First-principles data

## tetragonal In6As5Sb (P-4m2)
PET-OMat-S (machine-learned potential) results
bulk modulus: 46 GPa

## monoclinic TaNb4W (C2/m)
PBEsol results
bulk modulus: 204 GPa